Compound & System & Method & Remark & Energy to remove a neutral Br atom to infinity without relaxation [eV] \\
\hline
HBr/Si(100) at a coverage of 5.1 HBr per nm² (starting from the clean p(2×2) buckled-dimer surface) & recoil ejection of Br from the surface, momentum imparted along the outward normal to the topmost atom, Br, held to the surface by 1 Br-Si bond, 1.18 nm² surface cell at 0 K & DFT (r2SCAN) & this method missed its lab check on differences between elements' cohesive energies & 3.69 \\